Computed values

Formula & Case & Method & Remark & Defect transition level above the valence band of In0.5Ga0.5As for charge 0 → -1, without lattice relaxation after the transition [eV] & E_rel (q: 0 → -1, after the vertical transition) [eV] & Defect transition level above the valence band of In0.5Ga0.5As for charge -1 → 0, without lattice relaxation after the transition [eV] & E_rel (q: -1 → 0, after the vertical transition) [eV] & ΔQ between the relaxed geometries of charge states 0 and -1 [amu^½ Å] \\
\hline
dangling bond on an As atom back-bonded to one As, one Ga and one In, near the interface between Al2O3 and In0.5Ga0.5As(001) terminated by As & 0.9 Å into the In0.5Ga0.5As from interface 1, the upper As-terminated (001) face of In0.5Ga0.5As against Al2O3 & HSE & one site in one model; the carrier is trapped on other atoms nearby; this method failed its lab check on Si and SiC & 0.70 & 0.55 & -0.29 & 0.43 & 6.4 \\